Simulation summary

Calculations on orthorhombic ScNpO₃ (scandium neptunium oxide) (Pnma) with r²SCAN+U yield a mean Bader charge on scandium atoms of 2.06 e, a mean Bader charge on neptunium atoms of 2.14 e and a mean Bader charge on oxygen atoms of -1.40 e.
With DFT-r2SCAN, we obtain for Li2BaSiS4 (I-42m) a mean Bader charge on lithium atoms of 0.90 e, a mean Bader charge on barium atoms of 1.51 e, a mean Bader charge on silicon atoms of 2.71 e and a mean Bader charge on sulfur atoms of -1.50 e.
With DFT-r2SCAN, we obtain for Mg2HfNi9 (R-3m) a mean Bader charge on magnesium atoms of 1.60 e, a mean Bader charge on hafnium atoms of 1.79 e and a mean Bader charge on nickel atoms of -0.55 e.
With DFT-r2SCAN, we obtain for monoclinic Zr₄CO (P2/m) a mean Bader charge on zirconium atoms of 0.92 e, a mean Bader charge on carbon atoms of -2.20 e and a mean Bader charge on oxygen atoms of -1.50 e.
With DFT-r2SCAN, we obtain for trigonal intermetallic La₂Pd₄GaAl (P3̄m1) a mean Bader charge on lanthanum atoms of 1.55 e, a mean Bader charge on palladium atoms of -1.16 e, a mean Bader charge on gallium atoms of 0.18 e and a mean Bader charge on aluminum atoms of 1.34 e.
Calculations on triclinic CeSe₄Br₆ (P1̄) with r²SCAN+rVV10 yield a mean Bader charge on cerium atoms of 2.04 e, a mean Bader charge on selenium atoms of 0.27 e and a mean Bader charge on bromine atoms of -0.52 e.
Calculations on Ta4NiRh (I422) with DFT-r2SCAN yield a mean Bader charge on tantalum atoms of 0.70 e, a mean Bader charge on nickel atoms of -1.16 e and a mean Bader charge on rhodium atoms of -1.66 e.
With r²SCAN+rVV10, we obtain for Tl2InPaTe4 (P2/m) a mean Bader charge on thallium atoms of 0.46 e, a mean Bader charge on indium atoms of 0.68 e, a mean Bader charge on protactinium atoms of 1.82 e and a mean Bader charge on tellurium atoms of -0.86 e.
Calculations on tetragonal Y₁₀Sn₄C₃ (yttrium tin carbide) (I4/mmm) with DFT-r2SCAN yield a mean Bader charge on yttrium atoms of 1.61 e, a mean Bader charge on tin atoms of -2.25 e and a mean Bader charge on carbon atoms of -2.36 e.
With r²SCAN+U, we obtain for BaLa4Cu5O12 (P4/m) a mean Bader charge on barium atoms of 1.58 e, a mean Bader charge on lanthanum atoms of 2.12 e, a mean Bader charge on copper atoms of 1.07 e and a mean Bader charge on oxygen atoms of -1.28 e.
With DFT-r2SCAN, we obtain for orthorhombic intermetallic Ba₂Pd₃ (Cmce) a mean Bader charge on barium atoms of 1.18 e and a mean Bader charge on palladium atoms of -0.78 e.
With r²SCAN+rVV10, we obtain for hexagonal tin monosulfide (P6₃mc) a mean Bader charge on tin atoms of 0.97 e and a mean Bader charge on sulfur atoms of -0.97 e.
Calculations on trigonal Mn₂PtSb₆ (manganese platinum antimonide) (P3̄1m) with DFT-r2SCAN yield a mean Bader charge on manganese atoms of 0.49 e, a mean Bader charge on platinum atoms of -0.79 e and a mean Bader charge on antimony atoms of -0.03 e.
Calculations on IrAgZn4 (C2/m) with DFT-r2SCAN yield a mean Bader charge on iridium atoms of -0.96 e, a mean Bader charge on silver atoms of -0.32 e and a mean Bader charge on zinc atoms of 0.32 e.
Calculations on monoclinic RuCuTeO₆ (C2/c) with r²SCAN+U yield a mean Bader charge on copper atoms of 1.32 e, a mean Bader charge on ruthenium atoms of 1.90 e, a mean Bader charge on tellurium atoms of 3.33 e and a mean Bader charge on oxygen atoms of -1.09 e.
Calculations on orthorhombic Mn₂AsO₅H (Pnnm) with r²SCAN+U yield a mean Bader charge on manganese atoms of 1.58 e, a mean Bader charge on hydrogen atoms of 0.58 e, a mean Bader charge on arsenic atoms of 2.82 e and a mean Bader charge on oxygen atoms of -1.31 e.